formula  symmetry  case  method  remark  result
WMoSe2S2  P-6m2  F_Se center  r2SCAN+rVV10 with HSE06 band edges  -  zero phonon line (hole capture at charge 0) 0.88 eV; relaxation energy (hole capture at charge 0) 0.35 eV; mean phonon energy (hole capture at charge 0) 24 meV; lower bound on the Huang Rhys factor (hole capture at charge 0) 14.7; classical barrier to nonradiative capture (hole capture at charge 0) 0.20 eV; emission peak if radiative (hole capture at charge 0) 0.53 eV
La2Si2O7  P1  As on Si's site, site 1a at 0.46 0.87 0.05  r2SCAN with HSE06 band edges  -  zero phonon line (hole capture at charge -3) 5.64 eV; relaxation energy (hole capture at charge -3) 1.40 eV; mean phonon energy (hole capture at charge -3) 42 meV; lower bound on the Huang Rhys factor (hole capture at charge -3) 33.3; classical barrier to nonradiative capture (hole capture at charge -3) 3.19 eV; emission peak if radiative (hole capture at charge -3) 4.23 eV
CrO3  Ama2  Li_i center  r2SCAN+rVV10 with HSE06 band edges  further charges may be stable  zero phonon line (hole capture at charge 0) 2.36 eV; relaxation energy (hole capture at charge 0) 0.51 eV; mean phonon energy (hole capture at charge 0) 91 meV; classical barrier to nonradiative capture (hole capture at charge 0) 1.68 eV; emission peak if radiative (hole capture at charge 0) 1.85 eV; emission width at 300 K (hole capture at charge 0) 0.52 eV
Ba3Al(BO3)3  R-3  Si on B's site  r2SCAN with HSE06 band edges  -  zero phonon line (hole capture at charge -1) 4.49 eV; relaxation energy (hole capture at charge -1) 1.60 eV; mean phonon energy (hole capture at charge -1) 68 meV; classical barrier to nonradiative capture (hole capture at charge -1) 1.31 eV; emission peak if radiative (hole capture at charge -1) 2.89 eV; emission width at 300 K (hole capture at charge -1) 0.83 eV
Rb2K2OI2  I4/mmm  Ba_Rb center  r2SCAN+rVV10 with HSE06 band edges  further charges may be stable  zero phonon line (hole capture at charge 0) 2.03 eV; relaxation energy (hole capture at charge 0) 0.44 eV; mean phonon energy (hole capture at charge 0) 32 meV; lower bound on the Huang Rhys factor (hole capture at charge 0) 13.5; classical barrier to nonradiative capture (hole capture at charge 0) 1.45 eV; emission peak if radiative (hole capture at charge 0) 1.59 eV
pyrochlore Lu2Sn2O7  -  Sn_i center  r2SCAN with HSE06 band edges  further charges may be stable  zero phonon line (electron capture at charge +3) 2.33 eV; relaxation energy (electron capture at charge +3) 1.34 eV; mean phonon energy (electron capture at charge +3) 50 meV; lower bound on the Huang Rhys factor (electron capture at charge +3) 26.9; classical barrier to nonradiative capture (electron capture at charge +3) 0.19 eV; emission peak if radiative (electron capture at charge +3) 1.00 eV
RbSmMo2O8  Pbcn  Rb_Sm center  r2SCAN with HSE06 band edges  further charges may be stable  zero phonon line (electron capture at charge -1) 2.74 eV; relaxation energy (electron capture at charge -1) 1.49 eV; mean phonon energy (electron capture at charge -1) 59 meV; lower bound on the Huang Rhys factor (electron capture at charge -1) 25.2; classical barrier to nonradiative capture (electron capture at charge -1) 0.27 eV; emission peak if radiative (electron capture at charge -1) 1.26 eV
Si2ON2  Cmc21  Mo on Si's site  r2SCAN with HSE06 band edges  further charges may be stable  zero phonon line (electron capture at charge +1) 4.08 eV; relaxation energy (electron capture at charge +1) 0.81 eV; mean phonon energy (electron capture at charge +1) 104 meV; lower bound on the Huang Rhys factor (electron capture at charge +1) 7.8; classical barrier to nonradiative capture (electron capture at charge +1) 3.27 eV; emission peak if radiative (electron capture at charge +1) 3.26 eV
2H-MoS2  P6_3/mmc  H_i center  r2SCAN+rVV10 with HSE06 band edges  -  zero phonon line (hole capture at charge 0) 0.98 eV; relaxation energy (hole capture at charge 0) 0.54 eV; emission peak if radiative (hole capture at charge 0) 0.44 eV; emission width at 300 K (hole capture at charge 0) 0.44 eV
BaHI3O9  P2_1/c  K_Ba center  r2SCAN with HSE06 band edges  -  zero phonon line (electron capture at charge 0) 3.60 eV; relaxation energy (electron capture at charge 0) 1.56 eV; mean phonon energy (electron capture at charge 0) 47 meV; lower bound on the Huang Rhys factor (electron capture at charge 0) 33.1; classical barrier to nonradiative capture (electron capture at charge 0) 0.66 eV; emission peak if radiative (electron capture at charge 0) 2.04 eV
calcio-olivine (Ca2SiO4)  -  N_O center, Wyckoff 4c, x = 0.41, y = 0.25, z = 0.25  r2SCAN with HSE06 band edges  -  zero phonon line (electron capture at charge 0) 3.10 eV; relaxation energy (electron capture at charge 0) 1.21 eV; mean phonon energy (electron capture at charge 0) 72 meV; lower bound on the Huang Rhys factor (electron capture at charge 0) 16.7; classical barrier to nonradiative capture (electron capture at charge 0) 0.74 eV; emission peak if radiative (electron capture at charge 0) 1.89 eV
ScInS2  R-3m  In on S's site  r2SCAN with HSE06 band edges  further charges may be stable  zero phonon line (hole capture at charge +2) 0.48 eV; relaxation energy (hole capture at charge +2) 0.38 eV; mean phonon energy (hole capture at charge +2) 20 meV; lower bound on the Huang Rhys factor (hole capture at charge +2) 19.0; classical barrier to nonradiative capture (hole capture at charge +2) 0.01 eV
Lu3B5O12  Pmna  Zr on Lu's site, site 4e at 0.13 0 0  r2SCAN with HSE06 band edges  -  zero phonon line (hole capture at charge 0) 4.90 eV; relaxation energy (hole capture at charge 0) 0.91 eV; mean phonon energy (hole capture at charge 0) 97 meV; lower bound on the Huang Rhys factor (hole capture at charge 0) 9.3; classical barrier to nonradiative capture (hole capture at charge 0) 4.41 eV; emission peak if radiative (hole capture at charge 0) 3.99 eV
CaV2O6  C2/m  H_i center  r2SCAN with HSE06 band edges  -  zero phonon line (hole capture at charge 0) 2.97 eV; relaxation energy (hole capture at charge 0) 0.88 eV; mean phonon energy (hole capture at charge 0) 93 meV; lower bound on the Huang Rhys factor (hole capture at charge 0) 9.5; classical barrier to nonradiative capture (hole capture at charge 0) 1.23 eV; emission peak if radiative (hole capture at charge 0) 2.09 eV
CuMgVO4  Cmcm  Fe_Mg center  r2SCAN with HSE06 band edges  -  zero phonon line (electron capture at charge +1) 1.47 eV; relaxation energy (electron capture at charge +1) 0.33 eV; mean phonon energy (electron capture at charge +1) 71 meV; lower bound on the Huang Rhys factor (electron capture at charge +1) 4.6; classical barrier to nonradiative capture (electron capture at charge +1) 0.98 eV; emission peak if radiative (electron capture at charge +1) 1.14 eV
KNaSmTaO5  P4/nmm  N_O center, Wyckoff 2c, x = 0.25, y = 0.25, z = 0.96  r2SCAN with HSE06 band edges  -  zero phonon line (electron capture at charge 0) 3.21 eV; relaxation energy (electron capture at charge 0) 1.05 eV; mean phonon energy (electron capture at charge 0) 65 meV; lower bound on the Huang Rhys factor (electron capture at charge 0) 16.0; classical barrier to nonradiative capture (electron capture at charge 0) 1.12 eV; emission peak if radiative (electron capture at charge 0) 2.17 eV